Computed values

non-crystalline Ge24Si6Sb22Te48 / a learned potential / density 5.443 g/cm³ / number density 30.59 atoms/nm³ / mean coordination 3.057